Calculated properties

a free-standing (011) film of 8 cation layers cut from polar orthorhombic (Pca21) ZrO2, polar axis c, 1×2 cell, with 3 × (F⁻ added on the positive face and O replaced by F on the negative face) per 76 Å² cell by one-shot HSE06 on r2SCAN+rVV10 orbitals and geometries (remark: not checked against measurements; it may have no barrier to the lower form; only metastable; the k-mesh can miss a band edge) -> electron affinity (from the bulk band edge, polarization's positive face) 2.61 eV, electron affinity (from the bulk band edge, polarization's negative face) 2.18 eV